Q: What does r2SCAN meta-GGA give for the (111) surface of B2 RhGa in Pm-3m (ending in Ga over Rh)?
A: The work function Φ is 4.76 eV.

Q: What does r2SCAN meta-GGA give for the (111) surface of ScCo3C in Pm-3m (ending in ScCo3 over C)?
A: The work function Φ is 3.98 eV.

Task: estimate the r2SCAN meta-GGA result for SrAu₅(112̄1) in P6/mmm, No. 191 (outermost layer a half-occupied layer of Au, subsurface SrAu₄).
Answer: work function Φ 4.08 eV

Q: What does r2SCAN meta-GGA give for Ba₅Mg₁₈Si₁₃(101̄0) in P6̄2m, No. 189 (outermost layer Mg, subsurface MgSi)?
A: The work function Φ is 3.28 eV.